isolated neutral Be–Mn atom pair, lowest electronic state found, head-on collision, by centre-of-mass energy | scalar-relativistic PBE0 (remark: not checked against measurements) | classical turning point at 1 eV: 1.805 angstrom | classical turning point at 3 eV: 1.483 angstrom | classical turning point at 10 eV: 1.139 angstrom | classical turning point at 30 eV: 0.892 angstrom | classical turning point at 100 eV: 0.663 angstrom | classical turning point at 300 eV: 0.4623 angstrom
Pt₃Ti (space group Pm-3m), glide on (111) with slip vector 1/6[11-2], between atomic planes 2.26 Å apart | PBEsol on r²SCAN geometries (remark: not checked against measurements; the energy rises all the way to the end) | unstable SFE with out-of-plane relaxation only: 593 mJ/m²